Calculated properties

Task: estimate the r²SCAN+rVV10 result for ZnCl₂(010) [Pna2₁] on InGaSb₂(100) [P4̄m2] [zincblende (110)], fit 3.
Answer: work of separation 0.557 J/m², shortest distance across 2.54 Å and interface dipole 1.52 eV

Q: What does r²SCAN+rVV10 give for P4/nmm BiOF(001) on Pm-3m BaSnO3(100)?
A: The work of separation is 0.758 J/m², the shortest distance across is 2.21 Å and the interface dipole is -0.678 eV.